Calculated properties

Compound  Space group  Theory  Computed band gap [eV]
Sr3VO6  Cmc21  r²SCAN  1.40
Pt8ReO4(PO4)(SO4)6  P-4  r²SCAN  1.11